formula & symmetry & system & functional & remark & result \\
\hline
VTe2 & P-6m2, No. 187 & on the lattice of MoTe2 & DFT (LDA) & - & DOS within ~0.2 eV of EF 0.502 states/eV per atom; spin polarisation near the Fermi level 0.93 %; largest single-site spin moment (m_max) 1.009 Bohr magnetons \\
BaFeRhP2 & I-4m2 & +0.5% uniaxial strain along [001] & DFT (r2SCAN) & without LO-TO splitting & highest optical phonon frequency at Γ 400 cm^-1 \\
ScNb2Mn3 & P4/mmm & - & DFT (r2SCAN) & - & volume per atom 17.2 A^3/atom \\
Ga3NPSb & P3m1 & - & HSEsol & - & theoretical band gap 0.00 eV \\